ScPtP (P-6m2) was studied in HSE06, where its B_0 equals 149 GPa.
Within PET-OMat-S (machine-learned potential), CdHgZnSe3 (Pmm2, No. 25) is found to have a B_0 of 46 GPa.
Within PBEsol+D3(BJ), BiTeF (P3m1, No. 156) (remark: doubtful: it relaxed to a cell whose proportions differ from the given one's by over 8%) is found to have a B_0 of 54 GPa.
V6Cu3Ag (Amm2) was studied in PBEsol, where its B_0 equals 183 GPa.
Ta2Ti3VC3 (P3m1, No. 156) was studied in PET-OMAD-S (machine-learned potential), where its B_0 equals 172 GPa.
Li2PbSe3 (Imm2, No. 44) was studied in B3LYP, where its B_0 equals 24 GPa.
Experiment gives NaBr (Fm-3m) a bulk modulus of 19.47 GPa (298 K, isothermal). rock-salt NaBr (Fm-3m, No. 225) was studied in LDA, where its B_0 equals 27 GPa.
Within SevenNet-l3i5 (machine-learned potential), BeZnPbTe3 (Cc, No. 9) is found to have a B_0 of 33 GPa.
Within MACE-MPA-0 (machine-learned potential), YCuOS (R-3m, No. 166) is found to have a B_0 of 90 GPa.
Within PET-OMAD-S (machine-learned potential), CdCN2 (R-3m) is found to have a B_0 of 92 GPa.
ZnInAlSeTe3 (P1, No. 1) was studied in HSE12, where its B_0 equals 32 GPa.
Within PBEsol, ordered PtSi0.5Ge1.5 (Pm, No. 6) is found to have a B_0 of 139 GPa.
CaAgSeI (R-3m) was studied in PET-OMat-S+D3(BJ) (machine-learned potential), where its B_0 equals 29 GPa.
Ta3MoSi2 (Fmm2, No. 42) was studied in MACE-MPA-0 (machine-learned potential), where its B_0 equals 258 GPa.
Ta2Nb2CN (Imm2, No. 44) was studied in PET-OMat-S (machine-learned potential), where its B_0 equals 210 GPa.
Within SevenNet-0+D3(BJ) (machine-learned potential), Sb2S2Se (R-3m, No. 166) is found to have a B_0 of 26 GPa.
Li2Be2PAs (P4mm, No. 99) was studied in PET-OMat-S (machine-learned potential), where its B_0 equals 57 GPa.
Rb3K2AgBi2 (R-3m, No. 166) was studied in PBEsol, where its B_0 equals 14 GPa.
LaMg2Zn2 (C2/m, No. 12) was studied in MACE-MPA-0 (machine-learned potential) (remark: doubtful: it relaxed to a cell whose proportions differ from the given one's by over 8%), where its B_0 equals 44 GPa.
Within PBEsol, BeGeN2 (I-42d) is found to have a B_0 of 205 GPa.
Zr3Al3Si2C4 (P-3m1, No. 164) was studied in PET-OMat-S (machine-learned potential), where its B_0 equals 142 GPa.
Within SevenNet-0 (machine-learned potential), HfSiC2 (R3m, No. 160) (remark: doubtful: the cell is unstable against strain in DFT) is found to have a B_0 of 185 GPa.
Sr3Hg2Mg2P4 (P-3m1, No. 164) was studied in HSE06, where its B_0 equals 52 GPa.
Ba2GaO4 (I4/mmm, No. 139) was studied in PBEsol, where its B_0 equals 98 GPa.